Computed values

HSE06 predicts that Ga$_2$BN$_2$P(100) in No. 44 (d$_{slab}$ = 4.8 Å) has a γ$_{surf}$ of 1.34 J/m2. GGA-PBEsol gives CaMgAu$_5$ in No. 119 a density of states within about 0.4 eV of the Fermi energy of 0.351 states/eV per atom. BEEF-vdW predicts that a substitutional Co impurity at the Fe site in MnFeGe in No. 59 (1 out of 8) (remark: doubtful: it includes the strain energy of another functional's geometry) has a substitution energy of 0.14 eV. r²SCAN predicts that MgAgP(110) in No. 216 (d$_{slab}$ = 8.6 Å) has a conduction band minimum below the vacuum level of 3.73 eV.